First-principles data

| compound | space group | theory | smallest HSE06 direct gap between the first and second conduction bands near the band edge (up to 5 eV) [eV] |
|---|---|---|---|
| Sn4GeTe4Se | No. 160 | HSE06 hybrid DFT | 0.29 |
| In2AlN3 | No. 36 | HSE06 hybrid DFT | 2.72 |
| alpha-Ga4GeO8 | C2/m | HSE06 hybrid DFT | 2.79 |
| Be2Pb2AsP3 | No. 5 | HSE06 hybrid DFT | 0.15 |
| AlGeSe | No. 166 | HSE06 hybrid DFT | 0.22 |
| GaAlN2 | P3m1 | HSE06 hybrid DFT | 2.70 |
| SrGa2O4 (strontium gallate) | No. 14 | HSE06 hybrid DFT | 1.70 |
| Ba2GeTe2Se2 | P21/m | HSE06 hybrid DFT | 0.31 |
| Pb5Te4Se | I4/mmm | HSE06 hybrid DFT | 0.36 |
| In5P3S3 | No. 25 | HSE06 hybrid DFT | 1.10 |
| SrP3 | No. 12 | HSE06 hybrid DFT | 0.48 |
| chalcopyrite zinc germanium arsenide | - | HSE06 hybrid DFT | 0.68 |
| zinc silicate-IV | - | HSE06 hybrid DFT | 1.57 |
| MgB2O4 (magnesium metaborate) | No. 60 | HSE06 hybrid DFT | 0.89 |
| monoclinic strontium orthosilicate | - | HSE06 hybrid DFT | 1.03 |
| Zn2TeSe | No. 160 | HSE06 hybrid DFT | 1.74 |
| CaIn2P2 | No. 194 | HSE06 hybrid DFT | 0.08 |
| InAlSe3 | No. 169 | HSE06 hybrid DFT | 0.11 |